Simulation summary

crystal  space group  case  functional  remark  result
Mg3TaAu4  P4/mmm  cell parameters taken from Mg3HfAu4  r2SCAN  -  N(E) within ~0.2 eV of EF 0.426 states/eV per atom; arithmetic mean of the Voigt and Reuss shear moduli 35.30 GPa; E_VRH 93.95 GPa; elastic stiffness constant C11 110.5 GPa; elastic stiffness constant C12 82.19 GPa; elastic stiffness constant C13 81.73 GPa
PdSe (palladium(II) selenide)  R-3m  -  optB88-vdW  -  N(E) within ~0.2 eV of EF 0.621 states/eV per atom; average vF 5.891 10⁵ m/s
ErZrCo2  Fm-3m  under biaxial strain of +1.5% in the (110) plane  PBEsol  doubtful  N(E) within ~0.2 eV of EF 1.928 states/eV per atom; average vF 1.316 10⁵ m/s; near-EF spin polarization -65.53 %; strain energy 3.881 meV atom⁻¹
Ca2IrZnC  P4/mmm  under 20 GPa pressure  HSE06  -  N(E) within ~0.2 eV of EF 0.338 states/eV per atom
Al5N3PSb  R3m  -  PBEsol  -  N(E) within ~0.2 eV of EF 0.177 states/eV per atom
LaPt4Al2  I4/mmm  -  BEEF-vdW  -  N(E) within ~0.2 eV of EF 0.403 states/eV per atom
LaIn2  P6/mmm  cell parameters taken from GdIn2  PBEsol  -  N(E) within ~0.2 eV of EF 0.644 states/eV per atom; average vF 4.555 10⁵ m/s
In2Pb7  P-31m  cell parameters taken from In2Sn7  WC  -  N(E) within ~0.2 eV of EF 0.404 states/eV per atom
Y3Ir2AgIn3  P-62m  under 8 GPa pressure  optB88-vdW  -  N(E) within ~0.2 eV of EF 0.641 states/eV per atom
Zr5Rh4Co  P4/mmm  cell parameters taken from Ti5Rh4Co  r2SCAN  -  N(E) within ~0.2 eV of EF 0.798 states/eV per atom
Ba2HfTaO6  P4/mmm  -  BLYP  -  N(E) within ~0.2 eV of EF 0.237 states/eV per atom
Ca3BiO6  R-3  cell parameters taken from Sr3BiO6  PBEsol  -  N(E) within ~0.2 eV of EF 1.407 states/eV per atom